DFT results

the reaction MoCp(CO)2(NO)* → Mo(CO)2(NO)* + (Cp)* on Mo(110) precovered with 11.4 O per nm², 1.75 nm² cell / harmonic transition-state theory on rev-vdW-DF2 (remark: this method missed its lab check on clean surfaces' barriers; the layer rearranges into a higher form than its reference, and a lower one may exist; the layer has a lower arrangement that the search missed; may be too fast, as any rise to the separated fragments isn't counted) / log10 of the forward rate constant in s⁻¹ (200 °C): -22.5 / log10 of the forward rate constant in s⁻¹ (300 °C): -16.3 / log10 of the forward rate constant in s⁻¹ (400 °C): -11.9
reaction Rh(EtCp)(cod)* → Rh(EtCp)* + cod* on Rh(111) precovered with 1.3 (EtCp) per nm², 1.57 nm² cell, cod: 1,5-cyclooctadiene / harmonic transition-state theory on optB88-vdW//rev-vdW-DF2 (remark: the same calculation in rev-vdW-DF2 missed its lab check on clean surfaces' barriers; DFT didn't follow the whole path; may be too fast, as any rise to the separated fragments isn't counted) / log10 of the forward rate constant in s⁻¹ (200 °C): -0.2 / log10 of the forward rate constant in s⁻¹ (300 °C): 2.2 / log10 of the forward rate constant in s⁻¹ (400 °C): 3.9
elementary step AlH2Cl* → AlH2* + Cl* at the Al/Ru-terminated (110) surface of RuAl / harmonic transition-state theory on RPBE//rev-vdW-DF2 / log10 of the forward rate constant in s⁻¹ (200 °C): -0.9 / log10 of the forward rate constant in s⁻¹ (300 °C): 1.4 / log10 of the forward rate constant in s⁻¹ (400 °C): 3.0 / log10 of the backward rate constant in s⁻¹ (300 °C, per site at unit coverages): 11.3 / log10 of the reaction probability per collision from the gas (300 °C): 0.0
reaction AlCpI2* → AlI2* + (Cp)* on Al-terminated NiAl(100) / harmonic transition-state theory on optB88-vdW//rev-vdW-DF2 (remark: the same calculation in rev-vdW-DF2 missed its lab check on barriers; an adsorbate's ring lies on the surface, and has nearly left its metal) / log10 of the forward rate constant in s⁻¹ (200 °C): 11.8 / log10 of the forward rate constant in s⁻¹ (300 °C): 12.1 / log10 of the forward rate constant in s⁻¹ (400 °C): 12.4
CoCl2(ad) → CoCl(ad) + Cl(ad) on Co/Si-terminated CoSi(100) precovered with CH3 at 6.8 × 10¹⁴ cm⁻², slab area 1.17 × 10⁻¹⁴ cm² per cell / harmonic transition-state theory on rev-vdW-DF2 (remark: this method missed its lab check on clean surfaces' barriers; the layer rearranges into a higher form than its reference, and a lower one may exist; the barrier may be too high, as the path starts above the reactants' lowest state) / log10 of the forward rate constant in s⁻¹ (200 °C): 5.5 / log10 of the forward rate constant in s⁻¹ (300 °C): 6.9 / log10 of the forward rate constant in s⁻¹ (400 °C): 7.8 / log10 of the backward rate constant in s⁻¹ (300 °C, per site at unit coverages): 4.9
SiH3CH3* dissociation to CH3* and SiH3* on the Si-terminated TaSi2(10-12) surface at a precoverage of 7.9 Br nm⁻², slab area 1.53 × 10⁻¹⁴ cm² per cell / harmonic transition-state theory on rev-vdW-DF2 (remark: this method missed its lab check on clean surfaces' barriers; the surface itself rearranges; an adsorbed state may be short-lived; the layer has a lower arrangement that the search missed; the layer rearranges into a higher form than its reference, and a lower one may exist; may include a further rebuilding of the surface) / log10 of the forward rate constant in s⁻¹ (200 °C): -30.6 / log10 of the forward rate constant in s⁻¹ (300 °C): -23.4 / log10 of the forward rate constant in s⁻¹ (400 °C): -18.3 / log10 of the backward rate constant in s⁻¹ (300 °C, per site at unit coverages): -5.5
RuF5* + Zn* → RuF4* + ZnF* on Ru(0001) (15.7 Zn/nm² precoverage), slab area 1.02 × 10⁻¹⁴ cm² per cell / harmonic transition-state theory on rev-vdW-DF2 (remark: this method missed its lab check on clean surfaces' barriers; an adsorbed state may be short-lived; it may split as it lands; the barrier may be too low, as DFT didn't follow the whole path; no saddle, as the path falls straight to the products; may be too fast, as any rise to the separated fragments isn't counted) / log10 of the forward rate constant in s⁻¹ (200 °C, per site at unit coverages): 11.5 / log10 of the forward rate constant in s⁻¹ (300 °C, per site at unit coverages): 11.6 / log10 of the forward rate constant in s⁻¹ (400 °C, per site at unit coverages): 11.7
reaction Al(N(CH3)2)(Me-amd)* → Al(Me-amd)* + N(CH3)2* on Al/Cu-terminated θ-CuAl2(101), Me-amd: N,N'-dimethylacetamidinate / harmonic transition-state theory on RPBE//rev-vdW-DF2 / log10 of the forward rate constant in s⁻¹ (200 °C): 6.1 / log10 of the forward rate constant in s⁻¹ (300 °C): 7.4 / log10 of the forward rate constant in s⁻¹ (400 °C): 8.3 / log10 of the backward rate constant in s⁻¹ (300 °C, per site at unit coverages): 12.2
surface step Ir(acac)(CO)2* → Ir(CO)2* + acac* on the iridium (111) surface predosed with 7.4 O per nm², 1.61 nm² cell, acac: acetylacetonate / harmonic transition-state theory on rev-vdW-DF2 (remark: this method missed its lab check on clean surfaces' barriers; the barrier may be far too high, as the path may not begin at the reactant's lowest pose; DFT didn't follow the whole path; may be too fast, as any rise to the separated fragments isn't counted) / log10 of the forward rate constant in s⁻¹ (200 °C): -3.3 / log10 of the forward rate constant in s⁻¹ (300 °C): -0.4 / log10 of the forward rate constant in s⁻¹ (400 °C): 1.6 / log10 of the reaction probability per collision from the gas (300 °C, if the layer doesn't block it): -3.5
reaction CpH* → cyclo[CCH2CHCHCH]* + H* on Hf/N-terminated HfN(100) / harmonic transition-state theory on optB88-vdW//rev-vdW-DF2 (remark: the same calculation in rev-vdW-DF2 missed its lab check on barriers) / log10 of the forward rate constant in s⁻¹ (200 °C): -2.7 / log10 of the forward rate constant in s⁻¹ (300 °C): 0.3 / log10 of the forward rate constant in s⁻¹ (400 °C): 2.4 / log10 of the backward rate constant in s⁻¹ (300 °C, per site at unit coverages): 4.4 / log10 of the reaction probability per collision from the gas (300 °C): -0.8
reaction WCl5* → WCl4* + Cl* on Si-terminated tetragonal WSi2(112) precovered with 4.8 CH3 per nm², slab area 1.24 × 10⁻¹⁴ cm² per cell / harmonic transition-state theory on rev-vdW-DF2 (remark: this method missed its lab check on clean surfaces' barriers; an adsorbed state may be short-lived; the surface itself rearranges; the layer rearranges into a higher form than its reference, and a lower one may exist; getting through the layer probably has a higher barrier; may be too fast, as any rise to the separated fragments isn't counted) / log10 of the forward rate constant in s⁻¹ (200 °C): 3.3 / log10 of the forward rate constant in s⁻¹ (300 °C): 4.8 / log10 of the forward rate constant in s⁻¹ (400 °C): 5.9
adsorbed Si(CH3)(CHCH2) splitting into adsorbed SiCH3 and CH2CH on the η2-CuAl(001) slab (Al/Cu-terminated, axes b < c < a) / harmonic transition-state theory on r²SCAN+rVV10//rev-vdW-DF2 (remark: the same calculation in rev-vdW-DF2 missed its lab check on barriers) / log10 of the forward rate constant in s⁻¹ (200 °C): 1.8 / log10 of the forward rate constant in s⁻¹ (300 °C): 3.9 / log10 of the forward rate constant in s⁻¹ (400 °C): 5.4 / log10 of the backward rate constant in s⁻¹ (300 °C, per site at unit coverages): 6.6
CF2O(ads) → CF2(ads) + O(ads) on the Pt(111) surface / harmonic transition-state theory on optB88-vdW//rev-vdW-DF2 (remark: the same calculation in rev-vdW-DF2 missed its lab check on barriers) / log10 of the forward rate constant in s⁻¹ (200 °C): -4.3 / log10 of the forward rate constant in s⁻¹ (300 °C): -1.7 / log10 of the forward rate constant in s⁻¹ (400 °C): 0.2 / log10 of the backward rate constant in s⁻¹ (300 °C, per site at unit coverages): 5.0 / log10 of the reaction probability per collision from the gas (300 °C): -14.5
IrCl(CO)3* → Ir(CO)3* + Cl* step on IrSi(011) with Si termination, axes b < a < c, and 10.2 H per nm² preadsorbed, slab area 1.57 × 10⁻¹⁴ cm² per cell / harmonic transition-state theory on RPBE//rev-vdW-DF2 (remark: the layer rearranges into a higher form than its reference, and a lower one may exist; may be too fast, as any rise to the separated fragments isn't counted) / log10 of the forward rate constant in s⁻¹ (200 °C): 2.8 / log10 of the forward rate constant in s⁻¹ (300 °C): 4.2 / log10 of the forward rate constant in s⁻¹ (400 °C): 5.2
the reaction CHOH* → COH* + H* on Mo/Si-terminated tetragonal MoSi2(110) / harmonic transition-state theory on optB88-vdW//rev-vdW-DF2 (remark: the same calculation in rev-vdW-DF2 missed its lab check on barriers) / log10 of the forward rate constant in s⁻¹ (200 °C): 10.9 / log10 of the forward rate constant in s⁻¹ (300 °C): 11.4 / log10 of the forward rate constant in s⁻¹ (400 °C): 11.7 / log10 of the backward rate constant in s⁻¹ (300 °C, per site at unit coverages): 5.9
scission of SiH3CH3* into CH3* and SiH3* on Si-terminated TiSi2 (111) in the C54 structure, precovered with 8.8 silicon atoms per nm², slab area 1.36 × 10⁻¹⁴ cm² per cell / harmonic transition-state theory on r²SCAN+rVV10//rev-vdW-DF2 (remark: the same calculation in rev-vdW-DF2 missed its lab check on clean surfaces' barriers) / log10 of the forward rate constant in s⁻¹ (200 °C): -5.6 / log10 of the forward rate constant in s⁻¹ (300 °C): -2.6 / log10 of the forward rate constant in s⁻¹ (400 °C): -0.5 / log10 of the backward rate constant in s⁻¹ (300 °C, per site at unit coverages): -8.8 / log10 of the reaction probability per collision from the gas (300 °C): -15.1